Calculated properties

crystal & space group & method & remark & hole mass (harmonic mean over directions) [m_e] \\
\hline
In3GaSe4 & Pm & r2SCAN+D3(BJ) & - & 0.232 \\
silver metaborate (AgBO2) & I-42d, no. 122 & DFT (LDA) & doubtful & 2.313 \\
Li2CuTaTe4 & P-42m, no. 111 & DFT-HSE06 & doubtful & 0.910 \\
Y4HfZr2O12 & P-1, no. 2 & r2SCAN+rVV10 & doubtful & 2.029 \\
MgCuAgI4 & I-4, no. 82 & OFR2 & - & 0.820 \\
Pb2CdSeTe2 & C2/m, no. 12 & DFT-r2SCAN & - & 0.253 \\
TlInF3 & I4/mmm & DFT-r2SCAN & - & 2.710 \\
Cs3KH4S2Se2 & P1 & AM05 & - & 1.076 \\